Q: What does PBEsol give for HfMnO3 (space group R-3) (on the lattice of MnPtO3) (remark: without LO-TO splitting)?
A: The maximum zone-center phonon frequency (no LO-TO splitting) is 665 cm^-1.

Q: What does PBEsol give for AuMoFr2I6 (space group Fm-3m) (remark: without LO-TO splitting)?
A: The maximum zone-center phonon frequency (no LO-TO splitting) is 166 cm^-1.

Q: What does MACE-MPA-0 (machine-learned potential) give for Ga2NSb (space group Pmc21) (at 2 GPa) (remark: doubtful: it relaxed to a cell whose proportions differ from the given one's by over 8%; without LO-TO splitting)?
A: The maximum zone-center phonon frequency (no LO-TO splitting) is 371 cm^-1.

Task: estimate the PBEsol result for Mg4P2O (space group I4/mmm) (remark: without LO-TO splitting).
Answer: maximum zone-center phonon frequency (no LO-TO splitting) 578 cm^-1

Q: What does r²SCAN give for Ru2CuAl3 (space group Cmmm) (remark: without LO-TO splitting)?
A: The maximum zone-center phonon frequency (no LO-TO splitting) is 393 cm^-1.

Q: What does MACE-MPA-0 (machine-learned potential) give for InCuPtSc (space group F-43m) (remark: without LO-TO splitting)?
A: The maximum zone-center phonon frequency (no LO-TO splitting) is 197 cm^-1.

Q: What does PBEsol give for NbLuO4 (space group Cmcm) (remark: without LO-TO splitting)?
A: The maximum zone-center phonon frequency (no LO-TO splitting) is 885 cm^-1.

Q: What does r²SCAN give for Pt2RhSc (space group P4/mmm) (+1% uniaxial strain along [100]) (remark: without LO-TO splitting)?
A: The maximum zone-center phonon frequency (no LO-TO splitting) is 239 cm^-1.

Q: What does PBEsol give for Al2CaSi2O8 (space group P-3) (remark: without LO-TO splitting)?
A: The maximum zone-center phonon frequency (no LO-TO splitting) is 1155 cm^-1.

Task: estimate the HSE06 result for In3Co2Nb3 (space group P-62m) (remark: without LO-TO splitting).
Answer: maximum zone-center phonon frequency (no LO-TO splitting) 248 cm^-1

Q: What does r2SCAN+D3(BJ) give for SiSSe (space group C2/m) (at 1 GPa) (remark: without LO-TO splitting)?
A: The maximum zone-center phonon frequency (no LO-TO splitting) is 581 cm^-1.

Task: estimate the MACE-MPA-0 (machine-learned potential) result for Mg2BN2Cl (space group C2/c) (on the lattice of Mg2BN2Br) (remark: without LO-TO splitting).
Answer: maximum zone-center phonon frequency (no LO-TO splitting) 1667 cm^-1